Simulation summary

## PdNiSi₂ (Pmn2₁), [010] axis strained uniaxially by -4.5%
GGA-PBE results
remark: doubtful
strain energy per atom: 17.04 meV per atom

## HgZnSSe (R3m), +1% biaxial strain in the (0001) plane
GGA-PBEsol results
strain energy per atom: 1.286 meV per atom
average in-plane stress (tensile positive): 0.914 GPa

## CoAgCuAl (I-4m2), +2% biaxial strain in the (001) plane, other dimensions held
PET-OMat-S (machine-learned potential) results
strain energy per atom: 9.198 meV per atom
average in-plane stress (tensile positive): 5.088 GPa

## Mo5Ag2 (Fmmm), -2.25% biaxial strain in the (001) plane
EAM (force field) results
strain energy per atom: 19.75 meV per atom
average in-plane stress (tensile positive): -8.939 GPa

## M-YNbO₄, [001] axis strained uniaxially by +2.25%
SevenNet-0 (machine-learned potential) results
strain energy per atom: 0.692 meV per atom
uniaxial stress (tension positive): -1.670 GPa

## gamma-Mg₂SiO₄, [001] axis strained uniaxially by +2%
GGA-PBEsol results
strain energy per atom: 2.892 meV per atom
uniaxial stress (tension positive): 5.103 GPa

## monoclinic ZrMo₂O₈ (C2/c), (010) in-plane biaxial strain of -1.5%
PET-OMat-S (machine-learned potential) results
strain energy per atom: 2.715 meV per atom
average in-plane stress (tensile positive): -2.037 GPa

## Hf₂SnSiO₈ (I-4m2), (001) in-plane biaxial strain of +1%
r²SCAN results
strain energy per atom: 2.466 meV per atom
average in-plane stress (tensile positive): 3.633 GPa

## Mo₂SSe₂Te (P3m1), (0001) in-plane biaxial strain of -1.6%
DFT-LDA results
strain energy per atom: 8.080 meV per atom
average in-plane stress (tensile positive): -3.956 GPa

## zinc-blende AlP (F-43m), +1.5% uniaxial strain along [001]
GGA-PBE results
strain energy per atom: 1.249 meV per atom
uniaxial stress (tension positive): 1.326 GPa

## wurtzite SiC, (0001) in-plane biaxial strain of -0.75%
rSCAN results
strain energy per atom: 2.382 meV per atom
average in-plane stress (tensile positive): -4.910 GPa

## Ta₂WN₃ (P-6), [0001] axis strained uniaxially by -0.75%
PET-OMAD-S (machine-learned potential) results
strain energy per atom: 1.129 meV per atom
uniaxial stress (tension positive): -4.239 GPa

## K2Au3 (Immm), +1.2% biaxial strain in the (001) plane
PET-MAD-S 1.6 (machine-learned potential) results
strain energy per atom: 2.865 meV per atom
average in-plane stress (tensile positive): 1.377 GPa

## SmPd₂Ga₂ (I4/mmm), (110) in-plane biaxial strain of +1%
SevenNet-l3i5 (machine-learned potential) results
remark: doubtful: it relaxed to a cell whose proportions differ from the given one's by over 8%
strain energy per atom: 1.109 meV per atom
average in-plane stress (tensile positive): 0.946 GPa

## Y₂ScInN₄ (Cm), [100] axis strained uniaxially by -1.5%
PET-OMAD-S (machine-learned potential) results
strain energy per atom: 2.596 meV per atom
uniaxial stress (tension positive): -4.216 GPa

## Nd2V2O7 (Fd-3m), -1.5% biaxial strain in the (001) plane
PET-OMat-S (machine-learned potential) results
strain energy per atom: 5.513 meV per atom
average in-plane stress (tensile positive): -4.763 GPa